Calculated properties

DySe2 (P4/nmm) | r2SCAN+rVV10 | equilibrium crystal shape (ECS) elongation: 1.08 | flatness of the Wulff construction: 1 | weighted surface energy of the Wulff shape: 0.66 J m⁻² | formation energy of a 5 nm nanoparticle: -1.716 eV/atom